Calculated properties

BaSiO3 in R-3m, No. 166, V(Ba) center, site 6c at 0 0 0.21 by r2SCAN with HSE06 band edges → zero-phonon line (ZPL) for electron capture at q = -1 4.05 eV, d_FC (electron capture, initial charge state -1) 1.29 eV, average phonon energy for electron capture in charge state -1 80 meV, lower bound on the electron–phonon coupling strength (Huang–Rhys S) for electron capture at defect charge -1 16.2, classical energy barrier to non-radiative electron capture by the defect in charge state -1 1.47 eV, PL band maximum ħω_max for radiative capture of a CBM electron in charge state -1 2.76 eV
Ta3B4 in Immm, No. 71, neutral V(B) center, site 4i at 0 0 0.44, B-rich by r2SCAN → E_f (unrelaxed) 0.93 eV, change in net magnetic moment 0.0 μB
Gd3Bi0.75Sb0.25O3 in C2/m, random alloy by r2SCAN → E_form -2.98 eV atom⁻¹
CaZn2P2 in P-3m1, No. 164 by r2SCAN → E_form -0.85 eV atom⁻¹
Sr3ZnPtO6 in R-3c, No. 167, Zn(Sr) center, in the growth that favours it most by r2SCAN with HSE06 band edges (remark: further charges may be stable) → midgap formation energy 1.64 eV
Ca2PdO4 in Pbam, No. 55, Ca(Pd) center, in equilibrium with the phases into which the crystal would decompose by r2SCAN with HSE06 band edges (remark: further charges may be stable) → midgap formation energy 2.30 eV
MgHg2CdTe4 in I-42m, In on Cd's site by DD-RSH-CAM → (+/0) CTL above the VBM 1.42 eV, (+/0) CTL below the CBM 0.00 eV
BiScS2 in R-3m, No. 166, (01-12) slab, terminated by S over BiSc by r2SCAN → WF 4.48 eV
antifluorite Mg2Sn, Sn(i) center by HSE06 (remark: further charges may be stable) → (2+/+) CTL above the VBM 0.17 eV, (2+/+) CTL below the CBM 0.03 eV, (+/0) CTL above the VBM 0.20 eV, (+/0) CTL below the CBM 0.00 eV
CaAuIn in Pnma, neutral In vacancy, In-rich by r2SCAN → E_f (unrelaxed) 1.83 eV
CdTe, F(Te) center by HSE06 → total magnetic moment in charge state +1 0 μB, total magnetic moment in charge state -1 0 μB
tetragonal PbTeO3, Sb(Te) center by HSE06 → (3+/+) CTL above the VBM 0.56 eV, (3+/+) CTL below the CBM 3.26 eV, (+/−) CTL above the VBM 1.59 eV, (+/−) CTL below the CBM 2.23 eV